Calculated properties

[r²SCAN] Rb3W2O8 (P2/c): volume per atom = 19.3 Å³/atom
[r²SCAN] Mg2Rh2Hg (Cmcm): E_form = -0.30 eV per atom
[r²SCAN] Hf7Zr8WO32 (I-42m) (remark: the magnetic order is undecided): maximum magnetic moment on an individual atom = 0.92 μB, magnetization = 0.04 T, energy gain of the FM state over the most stable alternative spin configuration = 0.0 meV per magnetic atom
[OFR2] Ti29N35 (P-1): E_form = -1.78 eV per atom
[r²SCAN] SiB12C2 (Cm), (201) slab (remark: may be polar): surface energy per unit area = 3.20 J/m^2
[r²SCAN] Th4ZrAgIn2 (I4/mcm), neutral In vacancy, In-rich chemical potentials: E_f = 2.77 eV
[r²SCAN] boron oxide (Pbcn): E_form = -2.52 eV per atom; vs experiment: B2O3 (hexagonal, P3121): formation enthalpy -1272.8 kJ/mol (298 K)
[HSE06+D3] magnesium thioaluminate (P-3m1): net magnetization = 0.00 μB/atom
[r²SCAN] CaY3BiSi3O13 (P-3), (0001) slab: semilocal IP = 5.96 eV, E_vac − E_CBM (semilocal DFT) = 1.33 eV
[r²SCAN] La9C48O8 (P-3m1): B_0 = 120 GPa
[r²SCAN] Mn2Ni3Sn2 (P-4m2): mass per unit volume = 8.25 g/cc, energy above the convex hull of competing phases = -6 meV per atom, E_coh = 4.08 eV per atom, density of states at the Fermi level = 0.48 per eV per atom
[r²SCAN] Hg2Hf2Zr2N3 (P-3m1): E_form = -1.35 eV per atom